formula  system  functional  remark  result
gaseous Si(NSi2H6)  name: (disilylamido)silicon  CCSD(T)//ωB97X-D3(BJ)  not checked against measurements  first vertical ionization energy 6.71 eV; adiabatic IP 6.32 eV; vertical electron affinity (VEA) 0.58 eV; AEA 0.91 eV; vertical detachment energy (VDE) of the anion 1.18 eV
gaseous CH3CF2CH3  name: 2,2-difluoropropane  ωB97M-V//ωB97X-D3(BJ)  -  first vertical ionization energy 12.00 eV; adiabatic IP 11.07 eV